DFT results

surface-fluorinated (-111)-oriented monoclinic HfO2 (fluorine areal density 18.3 nm⁻²), C atom (bonded to 3 H and N; C-N 1.46 Å; one of 2 alike) of intact adsorbed Hf(NEtMe)4, surface coverage 0.76 nm⁻² by r²SCAN ΔSCF on r²SCAN+rVV10 geometries (remark: not checked against measurements; the surface is metastable, as it has a lower form; a bond of the surface opens) → core-level C 1s binding-energy shift (relative to C bonded to 3 H and N in gaseous Hf(NEtMe)4, a mean over 4 such atoms) 0.37 eV, initial-state part of the C 1s shift (relative to C bonded to 3 H and N in gaseous Hf(NEtMe)4, a mean over 4 such atoms) 1.27 eV, final-state (screening) part of the C 1s shift (relative to C bonded to 3 H and N in gaseous Hf(NEtMe)4, a mean over 4 such atoms) -0.90 eV
amorphous SiO2 with 4.1 OH per nm², C atom (in a molecule with no bond to the surface; bonded to 3 H and C; one of 2 alike) of intact adsorbed acetylacetone (enol), coverage 0.69 per nm² by HSE06 ΔSCF on r²SCAN+rVV10 geometries (remark: not checked against measurements; one small patch, and a learned potential made the glass; the surface is metastable, as it has a lower form) → core-level C 1s binding-energy shift (relative to C bonded to 3 H and C in gaseous Hacac, a mean over 2 such atoms) -0.42 eV